Computed values

According to DFT (r2SCAN), LiMgPt2 in I4/mmm has a density of 12.09 g/cm³, an energy above competing phases of 32 meV/atom, a cohesive energy of 4.41 eV/atom and a states at Fermi level of 0.27 per eV per atom. According to r²SCAN+rVV10, orthorhombic K$_2$Cd$_3$Bi$_4$ in Cmce has a density of 7.54 g/cm³, an energy above competing phases of 82 meV/atom, a cohesive energy of 1.99 eV/atom and a states at Fermi level of 0.52 per eV per atom. According to r²SCAN+U, monoclinic CsCuCoF$_6$ in C2/c has a density of 4.47 g/cm³ and an energy above competing phases of -4 meV/atom. At the DFT (r2SCAN) level, orthorhombic LiOsO$_3$ in Pmma shows a density of 7.79 g/cm³, an energy above competing phases of 87 meV/atom, a cohesive energy of 5.07 eV/atom and a states at Fermi level of 0.27 per eV per atom. At the DFT-PBE level, Tl3AsO4 in P63 shows a density of 6.32 g/cm³ and a cohesive energy of 3.76 eV/atom. According to rev-vdW-DF2, 1T-TaSe$_2$ has a density of 8.61 g/cm³, an energy above competing phases of 20 meV/atom and a states at Fermi level of 0.52 per eV per atom. Experimentally, it has a density of 8.569 g/cm³ (1T). At the DFT (r2SCAN) level, kotulskite (PdTe) shows a density of 8.94 g/cm³, an energy above competing phases of 23 meV/atom, a cohesive energy of 3.54 eV/atom and a states at Fermi level of 0.53 per eV per atom. Measurements on PdTe (P63/mmc) find a density of 9.18 g/cm³ (kotulskite, nickeline type) and a cohesive energy of 626 kJ/mol (heats of formation). At the DFT (r2SCAN) level, monoclinic MoP$_2$ in C2/m shows a density of 5.97 g/cm³, an energy above competing phases of 35 meV/atom, a cohesive energy of 4.66 eV/atom and a states at Fermi level of 0.22 per eV per atom. According to r²SCAN+rVV10, orthorhombic LaAuO in Pnma has a density of 10.21 g/cm³ and a cohesive energy of 5.86 eV/atom. At the DFT-PBE level, tetragonal Ta$_4$CrSiB$_2$ in I4/mcm (spin polarisation off) shows a density of 12.92 g/cm³, a cohesive energy of 7.41 eV/atom and a states at Fermi level of 0.25 per eV per atom. At the DFT-PBE level, LaIr2BeB in Fdd2 shows a density of 11.11 g/cm³, an energy above competing phases of -43 meV/atom, a cohesive energy of 6.47 eV/atom and a states at Fermi level of 0.26 per eV per atom. According to DFT (r2SCAN), Heusler MgNi2In in Fm-3m has a density of 7.44 g/cm³, a cohesive energy of 3.54 eV/atom and a states at Fermi level of 0.569 per eV per atom. According to DFT (r2SCAN), Li3Mn7Cu3P7 in Cm has a density of 4.26 g/cm³, a cohesive energy of 3.67 eV/atom and a states at Fermi level of 0.208 per eV per atom. At the DFT-PBEsol level, Heusler Ni2VSn in Fm-3m shows a density of 8.99 g/cm³ and a states at Fermi level of 1.15 per eV per atom. At the DFT-PBE level, monoclinic YBiSe$_3$ in P2$_1$/m shows a density of 5.67 g/cm³, an energy above competing phases of 37 meV/atom and a cohesive energy of 4.03 eV/atom. According to r²SCAN+rVV10, Na2AuP in Cmcm has a density of 5.44 g/cm³, an energy above competing phases of -87 meV/atom and a cohesive energy of 2.95 eV/atom.